DFT results

L21 ZrFe2Si, neutral Zr-site vacancy (V(Zr)), simulation box of 32 atoms by PBEsol+DMFT → largest lasting magnetic moment of any d shell in the paramagnetic regime 1.431 μB, maximum instantaneous local moment of a d shell 2.236 μB
CoNiSi (space group Pnma) by PBEsol+DMFT → largest lasting magnetic moment of any d shell in the paramagnetic regime 0.269 μB, maximum instantaneous local moment of a d shell 1.383 μB
Ta2Co3Al3 (space group P-4m2), Ga substitutional on Co (Ga(Co)) (next to 4 Al, 4 Co and 4 Ta), substituted fraction x = 1/12 by PBEsol+DMFT → largest lasting magnetic moment of any d shell in the paramagnetic regime 0.542 μB, maximum instantaneous local moment of a d shell 1.528 μB
ZnTa2O6 (space group P42/mnm), Ru substituting for Zn, 1 in 4 by PBEsol+DMFT → largest lasting magnetic moment of any d shell in the paramagnetic regime 0.047 μB, maximum instantaneous local moment of a d shell 0.991 μB
NbCrN (space group P4/nmm), V substituting for Nb, 25% V by PBEsol+DMFT → largest lasting magnetic moment of any d shell in the paramagnetic regime 0.436 μB, maximum instantaneous local moment of a d shell 1.934 μB
TiFeP (space group P-62m) by PBEsol+DMFT → largest lasting magnetic moment of any d shell in the paramagnetic regime 0.361 μB, maximum instantaneous local moment of a d shell 1.727 μB, m*/m_band 1.379
BaVSnF6 (space group P1), neutral Sn interstitial, 27-atom cell by PBEsol+DMFT → largest lasting magnetic moment of any d shell in the paramagnetic regime 2.926 μB, maximum instantaneous local moment of a d shell 2.978 μB
Ti2Mn2Ir2ZnAl (space group P-4m2), neutral Ti-site vacancy (V(Ti)) (site 2 of 2), simulation box of 32 atoms by PBEsol+DMFT → largest lasting magnetic moment of any d shell in the paramagnetic regime 3.469 μB, maximum instantaneous local moment of a d shell 3.629 μB
Sc2CoSnO6 (space group R3), neutral O-site vacancy (V(O)) (site 2 of 2), simulation box of 40 atoms by PBEsol+DMFT → largest lasting magnetic moment of any d shell in the paramagnetic regime 2.884 μB, maximum instantaneous local moment of a d shell 2.912 μB
L12 Ag3In, Ni substitutional on Ag (Ni(Ag)), doped with 4.17% nickel by PBEsol+DMFT → largest lasting magnetic moment of any d shell in the paramagnetic regime 0.136 μB, maximum instantaneous local moment of a d shell 0.968 μB
delta-AuSn (space group P63/mmc), Mo substitutional on Sn (Mo(Sn)), substituted fraction x = 1/16 by PBEsol+DMFT → largest lasting magnetic moment of any d shell in the paramagnetic regime 3.440 μB, maximum instantaneous local moment of a d shell 3.677 μB
Y2Pd5Cu5 (space group Pmmm), Zr substitutional on Y (Zr(Y)) (18-fold site), substituted fraction x = 1/4 by PBEsol+DMFT → largest lasting magnetic moment of any d shell in the paramagnetic regime 0.010 μB